Simulation summary

Formula & Symmetry & Case & Functional & Remark & Result & experimental value \\
\hline
W4GeSi7 & Amm2 & neutral H interstitial, 36-atom cell & DFT (r2SCAN) & - & density of electronic states g(E) within roughly 0.4 eV on either side of the Fermi level 0.132 states/eV per atom & - \\
scandium aluminum nitride Sc$_2$AlN$_3$ & P-3m1, No. 164 & (10-10)-oriented surface, thickness t = 13.4 Å & MS2 & doubtful: it includes the strain energy of another functional's geometry & specific surface energy 3.33 J m⁻² & - \\
(11-20)-oriented EuGe2-type CaSi$_2$ surface & P-3m1, No. 164 & thickness t = 3.9 Å & DFT (PBEsol) & - & density of electronic states g(E) within roughly 0.2 eV on either side of the Fermi level 0.354 states/eV per atom & - \\
Mg$_3$SSe$_2$ & P3m1, No. 156 & - & PET-OMAD-S (machine-learned potential) & - & V/N 24.9 A^3/atom & - \\
Sn & P6$_3$/mmc, No. 194 & - & DFT (PBE) & - & a-axis length 4.698 angstrom; c 15.37 angstrom; density 5.368 g cm⁻³; ⟨d$_{NN}$⟩ 2.874 angstrom; shortest distance between non-H atoms 2.871 angstrom & Sn (white, I41/amd): density 7298 kg/m³ (293 K) \\
CeS & Fm-3m & (110) surface, 7.9 Å film & revPBE & doubtful & density of electronic states g(E) within roughly 0.2 eV on either side of the Fermi level 3.308 states/eV per atom & - \\
Cs4Sb3AsP2 & Cm & - & DFT (PBE) & - & V/N 46.2 A^3/atom & - \\
Sn$_2$GeSiO$_8$ & Pm, No. 6 & - & rigid-ion Morse (force field) & - & V/N 10.4 A^3/atom & - \\
rock-salt TiC & Fm-3m & (110) surface, 19.9 Å film & DFT (PBE) & - & specific surface energy 3.62 J m⁻² & TiC (Fm-3m): mean surface energy 1.19 J/m² (polycrystal) \\
(10-10)-oriented intermetallic Na$_2$LiSn surface & P6$_3$/mmc, No. 194 & thickness t = 13.0 Å & DFT-LDA & - & calculated VBM–CBM gap 0.00 eV & - \\
scandium oxide Sc$_2$O$_3$ & R-3c, No. 167 & (0001)-oriented surface, thickness t = 9.4 Å & DFT (PBE) & - & calculated VBM–CBM gap 4.14 eV & bulk Sc2O3 (cubic, Ia-3): band gap 6.0 eV \\
Ba2ZrTiO6 & Fm-3m & neutral Ti vacancy, 40-atom cell, from the pure elements & MACE-MPA-0 (machine-learned potential) & - & formation energy E$_f$ 14.74 eV & - \\
cesium cadmium lead fluoride Cs$_3$Cd$_2$PbF$_9$ & P-3m1, No. 164 & - & PW91 & - & m$_e$* 0.53 mₑ & - \\
ordered In$_{0.5}$Ga$_{0.5}$N & P3m1, No. 156 & neutral Ga self-interstitial ($\mathrm{Ga_{i}}$), 36-atom supercell, elemental reference states & PET-OMat-S (machine-learned potential) & - & formation energy E$_f$ 4.97 eV & - \\
LiC & Immm & Ga substituting for C, 1 in 16 & PBE+D3(BJ) & - & total spin moment m$_s$ of the cell 1 μB; max. atomic spin moment m$_s$ 0.186 μB & - \\
Sn$_2$Sb$_2$Te$_5$ & Cm, No. 8 & - & DFT (PBEsol) & without LO-TO splitting & highest phonon wavenumber at q = 0 (without LO–TO splitting) 134 cm-1 & - \\